| Crystal | Case | Functional | Remark | TS energy shift, covered minus clean surface, gas-referenced [eV] |
|---|---|---|---|---|
| dissociation of adsorbed (CH3)2NNH2 into adsorbed N(CH3)2 and adsorbed NH2 on Ru(0001) bearing 1.9 1,3-cyclohexadiene molecules per nm² | 1.59 nm² cell, chd: 1,3-cyclohexadiene | RPBE//rev-vdW-DF2 | the clean surface's cell may differ in width | 0.65 |